At the DFT (r2SCAN) level, cubic Fe2Al3Si (space group Fd-3m, cubic) shows a rms displacement along one axis at 0 K (Fe) of 0.038 Å, a rms displacement along one axis at 0 K (Al) of 0.050 Å and a rms displacement along one axis at 0 K (Si) of 0.047 Å.
According to r²SCAN+U, tetragonal Sr3Mn2O6 (space group I4/mmm, tetragonal) has a rms displacement along one axis at 0 K (Sr) of 0.038 Å, a rms displacement along one axis at 0 K (Mn) of 0.036 Å and a rms displacement along one axis at 0 K (O) of 0.059 Å.
According to DFT (r2SCAN), Ruddlesden–Popper BaLa2In2O7 has a rms displacement along one axis at 0 K (Ba) of 0.039 Å, a rms displacement along one axis at 0 K (La) of 0.033 Å, a rms displacement along one axis at 0 K (In) of 0.032 Å and a rms displacement along one axis at 0 K (O) of 0.063 Å.
According to DFT (r2SCAN), Sr3MgPtO6 (space group R-3c) has a rms displacement along one axis at 0 K (Sr) of 0.038 Å, a rms displacement along one axis at 0 K (Mg) of 0.051 Å, a rms displacement along one axis at 0 K (Pt) of 0.025 Å and a rms displacement along one axis at 0 K (O) of 0.057 Å.
At the DFT (r2SCAN) level, orthorhombic CuAl (space group Pnma, orthorhombic) shows a rms displacement along one axis at 0 K (Cu) of 0.044 Å and a rms displacement along one axis at 0 K (Al) of 0.053 Å.
At the DFT (r2SCAN) level, α-Hf2O(PO4)2 (space group C2/m) shows a rms displacement along one axis at 0 K (Hf) of 0.028 Å, a rms displacement along one axis at 0 K (P) of 0.038 Å and a rms displacement along one axis at 0 K (O) of 0.058 Å.
According to DFT (r2SCAN), orthorhombic Ca4MgSi2N6 (space group Fddd, orthorhombic) has a rms displacement along one axis at 0 K (Ca) of 0.050 Å, a rms displacement along one axis at 0 K (Mg) of 0.054 Å, a rms displacement along one axis at 0 K (Si) of 0.041 Å and a rms displacement along one axis at 0 K (N) of 0.057 Å.
At the DFT (r2SCAN) level, orthorhombic iridium tetrafluoride (IrF4) (space group Fdd2, orthorhombic) shows a rms displacement along one axis at 0 K (Ir) of 0.031 Å and a rms displacement along one axis at 0 K (F) of 0.063 Å.
At the DFT (r2SCAN) level, monoclinic Y4N2SeS2 (space group C2/m, monoclinic) shows a rms displacement along one axis at 0 K (Y) of 0.037 Å, a rms displacement along one axis at 0 K (N) of 0.055 Å, a rms displacement along one axis at 0 K (Se) of 0.039 Å and a rms displacement along one axis at 0 K (S) of 0.054 Å.
At the DFT (r2SCAN) level, BaEu2PtO5 (space group P-4b2) shows a rms displacement along one axis at 0 K (Ba) of 0.038 Å, a rms displacement along one axis at 0 K (Eu) of 0.032 Å, a rms displacement along one axis at 0 K (Pt) of 0.028 Å and a rms displacement along one axis at 0 K (O) of 0.063 Å.
According to DFT (r2SCAN), CuHg2AlS4 (space group I-4) has a rms displacement along one axis at 0 K (Cu) of 0.054 Å, a rms displacement along one axis at 0 K (Hg) of 0.045 Å, a rms displacement along one axis at 0 K (Al) of 0.052 Å and a rms displacement along one axis at 0 K (S) of 0.052 Å.
At the DFT (r2SCAN) level, tetragonal MgPa4O10 (space group I4/m, tetragonal) shows a rms displacement along one axis at 0 K (Mg) of 0.077 Å, a rms displacement along one axis at 0 K (Pa) of 0.025 Å and a rms displacement along one axis at 0 K (O) of 0.058 Å.
At the DFT (r2SCAN) level, Ca2ScOsO6 (space group P21/c) shows a rms displacement along one axis at 0 K (Ca) of 0.048 Å, a rms displacement along one axis at 0 K (Sc) of 0.039 Å, a rms displacement along one axis at 0 K (Os) of 0.025 Å and a rms displacement along one axis at 0 K (O) of 0.056 Å.
According to DFT (r2SCAN), Na10SrSn12 (space group I-43m) has a rms displacement along one axis at 0 K (Na) of 0.084 Å, a rms displacement along one axis at 0 K (Sr) of 0.042 Å and a rms displacement along one axis at 0 K (Sn) of 0.047 Å.
According to DFT (r2SCAN), triclinic Ca2CrN3 (space group P-1, triclinic) has a rms displacement along one axis at 0 K (Ca) of 0.048 Å, a rms displacement along one axis at 0 K (Cr) of 0.036 Å and a rms displacement along one axis at 0 K (N) of 0.059 Å.
According to r²SCAN+U, rhombohedral Mn3WO6 (space group R-3, rhombohedral) has a rms displacement along one axis at 0 K (Mn) of 0.044 Å, a rms displacement along one axis at 0 K (W) of 0.029 Å and a rms displacement along one axis at 0 K (O) of 0.059 Å.
According to DFT (r2SCAN), KHo(CO3)2 (space group C2/c) has a rms displacement along one axis at 0 K (K) of 0.062 Å, a rms displacement along one axis at 0 K (Ho) of 0.032 Å, a rms displacement along one axis at 0 K (C) of 0.053 Å and a rms displacement along one axis at 0 K (O) of 0.067 Å.
According to DFT (r2SCAN), orthorhombic BaAlSi4O3N5 (space group Cmc2_1, orthorhombic) has a rms displacement along one axis at 0 K (Ba) of 0.042 Å, a rms displacement along one axis at 0 K (Al) of 0.043 Å, a rms displacement along one axis at 0 K (Si) of 0.039 Å, a rms displacement along one axis at 0 K (O) of 0.058 Å and a rms displacement along one axis at 0 K (N) of 0.053 Å.
At the DFT (r2SCAN) level, Ca2Hf3O8 (space group C2/m) shows a rms displacement along one axis at 0 K (Ca) of 0.047 Å, a rms displacement along one axis at 0 K (Hf) of 0.029 Å and a rms displacement along one axis at 0 K (O) of 0.054 Å.
At the r²SCAN+rVV10 level, tetragonal Ga2SnTe (space group I-42d, tetragonal) shows a rms displacement along one axis at 0 K (Ga) of 0.048 Å, a rms displacement along one axis at 0 K (Sn) of 0.041 Å and a rms displacement along one axis at 0 K (Te) of 0.040 Å.
According to r²SCAN+U, tetragonal Nd2Mo2O7 (space group I4_1/a, tetragonal) has a rms displacement along one axis at 0 K (Nd) of 0.035 Å, a rms displacement along one axis at 0 K (Mo) of 0.031 Å and a rms displacement along one axis at 0 K (O) of 0.055 Å.
At the r²SCAN+U level, monoclinic Na2Mn(SO4)2·2H2O (space group P2_1/c, monoclinic) shows a rms displacement along one axis at 0 K (Na) of 0.078 Å, a rms displacement along one axis at 0 K (Mn) of 0.049 Å, a rms displacement along one axis at 0 K (H) of 0.133 Å, a rms displacement along one axis at 0 K (S) of 0.045 Å and a rms displacement along one axis at 0 K (O) of 0.066 Å.
According to r²SCAN+U, rhombohedral CrV2MoO6 (space group R3, rhombohedral) has a rms displacement along one axis at 0 K (Cr) of 0.036 Å, a rms displacement along one axis at 0 K (V) of 0.037 Å, a rms displacement along one axis at 0 K (Mo) of 0.031 Å and a rms displacement along one axis at 0 K (O) of 0.052 Å.
According to r²SCAN+U, pyrochlore Hg2Ni2OF6 has a rms displacement along one axis at 0 K (Hg) of 0.034 Å, a rms displacement along one axis at 0 K (Ni) of 0.039 Å, a rms displacement along one axis at 0 K (O) of 0.059 Å and a rms displacement along one axis at 0 K (F) of 0.062 Å.
At the DFT (r2SCAN) level, orthorhombic La4Ga6O15 (space group Ima2, orthorhombic) shows a rms displacement along one axis at 0 K (La) of 0.034 Å, a rms displacement along one axis at 0 K (Ga) of 0.039 Å and a rms displacement along one axis at 0 K (O) of 0.059 Å.
According to DFT (r2SCAN), hexagonal BaGa(BO3)F2 (space group P6_3/m, hexagonal) has a rms displacement along one axis at 0 K (Ba) of 0.038 Å, a rms displacement along one axis at 0 K (Ga) of 0.038 Å, a rms displacement along one axis at 0 K (B) of 0.053 Å, a rms displacement along one axis at 0 K (O) of 0.057 Å and a rms displacement along one axis at 0 K (F) of 0.066 Å.
At the r²SCAN+U level, monoclinic FeSn(PO4)2 (space group P2_1/m, monoclinic) shows a rms displacement along one axis at 0 K (Fe) of 0.045 Å, a rms displacement along one axis at 0 K (Sn) of 0.032 Å, a rms displacement along one axis at 0 K (P) of 0.040 Å and a rms displacement along one axis at 0 K (O) of 0.057 Å.
According to DFT (r2SCAN), triclinic LiPbP3O9 (space group P-1, triclinic) has a rms displacement along one axis at 0 K (Li) of 0.091 Å, a rms displacement along one axis at 0 K (Pb) of 0.037 Å, a rms displacement along one axis at 0 K (P) of 0.043 Å and a rms displacement along one axis at 0 K (O) of 0.063 Å.
At the r²SCAN+rVV10 level, trigonal WMoSe3S (space group P3m1, trigonal) shows a rms displacement along one axis at 0 K (W) of 0.027 Å, a rms displacement along one axis at 0 K (Mo) of 0.032 Å, a rms displacement along one axis at 0 K (Se) of 0.036 Å and a rms displacement along one axis at 0 K (S) of 0.044 Å.
At the DFT (r2SCAN) level, BaAg6O4 (space group Pnna) shows a rms displacement along one axis at 0 K (Ag) of 0.050 Å, a rms displacement along one axis at 0 K (Ba) of 0.040 Å and a rms displacement along one axis at 0 K (O) of 0.064 Å.
According to DFT (r2SCAN), Rb2Hf3OF12 (space group R-3m) has a rms displacement along one axis at 0 K (Rb) of 0.053 Å, a rms displacement along one axis at 0 K (Hf) of 0.028 Å, a rms displacement along one axis at 0 K (O) of 0.051 Å and a rms displacement along one axis at 0 K (F) of 0.061 Å.
According to DFT (r2SCAN), orthorhombic Ca3Al2Si2 (space group Immm, orthorhombic) has a rms displacement along one axis at 0 K (Ca) of 0.054 Å, a rms displacement along one axis at 0 K (Al) of 0.056 Å and a rms displacement along one axis at 0 K (Si) of 0.056 Å.